Computed values

| Formula | Symmetry | Case | Functional | Minimum Br–La interatomic distance in charge state +1 [Å] | Br off-site displacement, q = +1 [Å] |
|---|---|---|---|---|---|
| cubic La2O3 | Ia-3 | Br on O's site | r2SCAN meta-GGA | 2.81 | 0.62 |